Calculated properties

At the HSE06 hybrid DFT level, InAlSc₆Y₂N₁₀ (P1, No. 1) shows a calculated electronic band gap of 1.5 eV.
According to PET-OMat-S (machine-learned potential), InGaAl2Sb2As2 (Pm) has an aggregate compressional wave velocity VP of 4.377 km s⁻¹, a transverse acoustic velocity vT in polycrystalline form of 2.498 km s⁻¹ and a θD from elastic constants of 271.3 K.
At the LDA (VWN) level, a slab model of the (111) surface of FeNi₃ (about 10 Å thick, with Co for the outermost Ni) (remark: doubtful) shows a spin polarisation of the electronic states near the Fermi level of -62.72 %.
According to GFN1-xTB (tight binding), substitutional bismuth on the tungsten site (BiW) in MoW₂NbSe₈ (P6̄m2, No. 187) (12.5% Bi) (remark: doubtful: it relaxed to a cell whose proportions differ from the given one's by over 8%) has a density of states within about 0.4 eV of the Fermi energy of 0.380 states/eV per atom.
At the GGA-PBE level, NiCoSi₄ (P4/mmm, No. 123) shows a lattice parameter a of 3.807 Å and a c of 5.378 Å.
According to MACE-MPA-0 (machine-learned potential), the (010) surface plane of tsumgallite (HGaO₂) (6.0 Å film) has a surface formation energy of 0.9 J m-2.
According to r2SCAN meta-GGA, a neutral niobium-on-tungsten antisite (NbW) in AlWNbC (P6̄m2, No. 187) (32-atom cell) has a density of states within about 0.4 eV of the Fermi energy of 0.402 states/eV per atom.
According to GGA-PBEsol, the (112̄0) surface plane of ordered Zr₀.₅Ti₀.₅N (P6̄m2, No. 187) (4.6 Å film) has an average nearest-neighbor distance ⟨dNN⟩ of 2.008 Å, a slab thickness between the outermost nuclei of 3.023 Å and a min. internuclear distance of 1.924 Å.
At the GGA-PBE level, a neutral vacant indium site (VIn) (site 2 of 2) in AlGaInN₃ (P3m1, No. 156) (36-atom cell) shows a calculated energy of the lowest unoccupied state relative to the highest occupied state of 0.000 eV.
According to HSE06@PBE, the (112̄0) surface plane of hexagonal cadmium telluride (9.4 Å film) has an electron affinity of 3.7 eV. As measured, CdTe (cubic, F-43m) has an electron affinity of 4.4 eV.
According to GGA-PBEsol, PtVSi (F4̄3m, No. 216) has a density of states within about 0.4 eV of the Fermi energy of 0.891 states/eV per atom, a spin polarisation of the electronic states near the Fermi level of 79.18 % and a maximum atom-resolved spin moment of 0.975 Bohr magnetons.
According to GGA-PBE, substitutional indium on the lead site (InPb) in SnPbLa₂O₆ (R3̄, No. 148) (1 in 4) has a total magnetization of the cell of 1 Bohr magnetons and a maximum atom-resolved spin moment of 0.194 Bohr magnetons.
According to PET-OMat-S (machine-learned potential), a neutral vacant strontium site (VSr) (site 3 of 3) in CdSr₅O₆ (Pmmm, No. 47) (24-atom cell, from the pure elements) has a ΔEf of 7.4 eV.
According to r2SCAN meta-GGA, substitutional lead on the molybdenum site (PbMo) (next to 4 Mo and 4 W) in Mo₂W (C2/m, No. 12) (6.25% Pb) has a lattice parameter a of 9.548 Å, a length of lattice vector b of 4.490 Å, a c of 5.499 Å, an average distance from the dopant site to its 8 nearest neighbors of 2.831 Å and a relative variation of the volume per atom of 1.764 %.
At the optB88-vdW level, SnHfSe₂Te₂ (Pm, No. 6) (remark: doubtful: it includes the strain energy of another functional's geometry) shows a ΔHf of -0.6 eV atom⁻¹.
At the PBE+D3(BJ) level, substitutional gold on the zinc site (AuZn) in ZnMg₂O₃ (P3̄m1, No. 164) (1 in 4) shows a total magnetization of the cell of 0.998 Bohr magnetons and a maximum atom-resolved spin moment of 0.498 Bohr magnetons.